Simulation summary

Formula, Functional, Remark, Result
ligand-exchange pathway from MoOF4 + SiCl4 to MoOClF3 + SiCl3F in the gas phase, ωB97M-V//ωB97X-D3(BJ), not checked against measurements, heat of reaction ΔH at 298 K -29.8 kJ mol⁻¹; free enthalpy of reaction Δ_rG at 100 °C and 1 bar -38.3 kJ mol⁻¹; free enthalpy of reaction Δ_rG at 200 °C and 1 bar -40.5 kJ mol⁻¹; free enthalpy of reaction Δ_rG at 300 °C and 1 bar -42.7 kJ mol⁻¹; free enthalpy of reaction Δ_rG at 400 °C and 1 bar -45.0 kJ mol⁻¹
gas-phase reaction SiH2Cl2 + PH3 → PH2SiHCl2 + H2, r2SCAN-D4//ωB97X-D3(BJ), -, heat of reaction ΔH at 298 K -17.4 kJ mol⁻¹
"vapor-phase protonolysis of Sb(N(CH3)2)3 with HI, yielding Sb(N(CH3)2)2I + HN(CH3)2", ωB97M-V//ωB97X-D3(BJ), -, heat of reaction ΔH at 298 K -96.4 kJ mol⁻¹; free enthalpy of reaction Δ_rG at 100 °C and 1 bar -108.3 kJ mol⁻¹; free enthalpy of reaction Δ_rG at 200 °C and 1 bar -111.5 kJ mol⁻¹; free enthalpy of reaction Δ_rG at 300 °C and 1 bar -114.5 kJ mol⁻¹; free enthalpy of reaction Δ_rG at 400 °C and 1 bar -117.4 kJ mol⁻¹
gas-phase protolysis Mo(N(CH3)2)4 + (CH3)2NNH2 → Mo(CH3N(CH3)NH)(N(CH3)2)3 + HN(CH3)2, ωB97M-V//ωB97X-D3(BJ), this method missed its lab check on transition metals' reaction enthalpies, heat of reaction ΔH at 298 K -7.7 kJ mol⁻¹; free enthalpy of reaction Δ_rG at 100 °C and 1 bar -4.0 kJ mol⁻¹; free enthalpy of reaction Δ_rG at 200 °C and 1 bar -3.5 kJ mol⁻¹; free enthalpy of reaction Δ_rG at 300 °C and 1 bar -3.0 kJ mol⁻¹; free enthalpy of reaction Δ_rG at 400 °C and 1 bar -2.6 kJ mol⁻¹